## Cs2BaI4 in C2/m, (010) surface, 12.7 Å film
SG4 results
remark: doubtful: it includes the strain energy of another functional's geometry
surface energy per unit area: 0.18 J m⁻²

## orthorhombic VTiO4 in Imm2, (010) facet, 3.8 Å thick
HSE06 results
remark: doubtful
net magnetic moment μ: 0.17 μB per atom

## monoclinic Ti2HfMg3N6 in C2/m
PBEsol results
remark: doubtful
average electron effective mass: 0.39 m_0

## monoclinic W2Nb2S3Se5 in Pm
r2SCAN+D3(BJ) results
mean density of states in a window of roughly ±0.4 eV centred on EF: 0.384 states/eV per atom

## monoclinic VNb2TaS10 in Pm
LDA results
remark: doubtful: it includes the strain energy of another functional's geometry
ΔE_mix vs. Pm Nb3VS10 and Pm Ta3VS10: 0.316 meV per atom

## ScNbRuRh in F-43m
HSE06 results
mean density of states in a window of roughly ±0.4 eV centred on EF: 0.670 states/eV per atom

## tetragonal ScSrAs in P4/nmm, (101) facet, 11.6 Å thick
HSE06 results
mean density of states in a window of roughly ±0.2 eV centred on EF: 0.602 states/eV per atom

## 4Hb-TaSe2 in P63/mmc, Fe replacing Ta (site 2 of 2), substituted fraction x = 1/12
BEEF-vdW results
mean density of states in a window of roughly ±0.4 eV centred on EF: 0.438 states/eV per atom

## CaFeGe2O6 in C2/c, (001) surface, 5.2 Å film
PBEsol results
EA: 4.31 eV

## monoclinic MnLaF5 in C2/c, Cr replacing Mn, substituted fraction x = 1/4
PBEsol results
remark: not the ground state
total spin magnetic moment of the cell: 19 Bohr magnetons
maximum spin magnetic moment on a single atom: 4.266 Bohr magnetons

## orthorhombic AlLiSi2O6 in C222
LDA results
enthalpy of formation: -3.04 eV per atom
measured: AlLiSi2O6 (α-spodumene, C2/c): formation enthalpy = -3047 kJ/mol (298 K)

## Ir8Mg, thin (110)-oriented layer, thickness ≈ 12 Å, indexed as {100} in the underlying cubic cell
SG4 results
work function Φ: 5.37 eV

## rhombohedral Sr2NaKBr6 in R3, neutral Br vacancy (site 1 of 2), 30-atom cell, chemical potentials of the pure elements
HSE06 results
formation enthalpy: 4.33 eV

## tetragonal Ni2YbSi2 in I4/mmm
BEEF-vdW results
mean density of states in a window of roughly ±0.4 eV centred on EF: 0.615 states/eV per atom

## orthorhombic HgCd2Se3 in Imm2, As replacing Hg, substituted fraction x = 1/5
HSE06 results
remark: doubtful: it includes the strain energy of another functional's geometry
ΔE_sub: 2.48 eV

## Rh5Pt4 in I4/mmm, (001) surface, 7.7 Å film
r2SCAN+SOC results
mean density of states in a window of roughly ±0.2 eV centred on EF: 1.639 states/eV per atom

## Cr8Rh in I4/mmm, (101) surface, 8.1 Å film
HISS results
work function Φ: 3.73 eV

## Mg4Co in C2/c, (001) surface, 3.9 Å film
HSE06 results
calculated bandgap energy: 0.00 eV

## orthorhombic RuMg2H4 in Cmcm, Li replacing Mg, substituted fraction x = 1/16
rev-vdW-DF2 results
remark: doubtful: it includes the strain energy of another functional's geometry
ΔE_sub: 0.73 eV

## orthorhombic MnReTa2 in Pmma
MACE-MPA-0 (machine-learned potential) results
polycrystalline shear modulus in the Voigt-Reuss-Hill approximation: 134.4 GPa
E_Hill: 352.2 GPa
highest Γ-point phonon frequency of the simulation cell: 270.4 cm-1
VRH Poisson's ratio: 0.310
polycrystalline longitudinal sound velocity: 5.506 km s⁻¹
speed of sound (shear waves, polycrystal): 2.888 km s⁻¹

## LaCrS3 in Pnma, (010) surface, 7.5 Å film
PBEsol+DMFT results
calculated bandgap energy: 0.44 eV

## monoclinic Ni2CoSe4 in C2/m, (010) facet, 7.2 Å thick
r2SCAN results
mean density of states in a window of roughly ±0.2 eV centred on EF: 0.510 states/eV per atom

## tetragonal CuNi2Co in P4/mmm, (110) facet, 3.5 Å thick
PET-OMat-S (machine-learned potential) results
surface energy per unit area: 2.23 J m⁻²

## monoclinic InB4Sb5 in Cm, neutral In antisite on the Sb site (next to 3 B), 30-atom host supercell
PBEsol results
mean density of states in a window of roughly ±0.4 eV centred on EF: 0.149 states/eV per atom

## tetragonal AuPtBaAs2 in P4/nmm, neutral Au vacancy, 30-atom host supercell
HSE06 results
mean density of states in a window of roughly ±0.4 eV centred on EF: 0.296 states/eV per atom

## CdI2-type VBr2 in P-3m1, sheet, 1 layer
evGW0@r2SCAN results
remark: not the ground state
calculated bandgap energy: 5.38 eV

## hexagonal PtRu in P-6m2, (11-20) facet, 8.2 Å thick
r2SCAN results
work function Φ: 5.01 eV

## rhombohedral AuCo2Si4 in R-3m
MS2 results
mean density of states in a window of roughly ±0.4 eV centred on EF: 0.386 states/eV per atom

## hexagonal SnHgSr in P63mc
PET-MAD-S 1.6 (machine-learned potential) results
cell volume per atom: 29.2 Å^3/atom

## MnCo in Pmma
r2SCAN-L results
mean density of states in a window of roughly ±0.2 eV centred on EF: 0.933 states/eV per atom
average electron speed at the Fermi level: 2.867 10⁵ m/s

## triclinic Ga2Al2PAs2Sb in P1
HSE06 results
density ρ: 4.357 g/cc
avg. NN distance rNN: 2.442 Å
lattice parameter a: 5.741 Å
cell length b: 5.741 Å
unit-cell parameter c: 7.024 Å
average bond length from Ga to its 4 closest atoms: 2.489 Å

## monoclinic MoSrO4 in P21/c, (001) facet, 3.5 Å thick
r2SCAN+rVV10 results
EA: 2.65 eV